DFT results

With PET-OMat-S (machine-learned potential), we obtain for YPd5Al2 in I4/mmm a volume of 16.1 Å³/atom.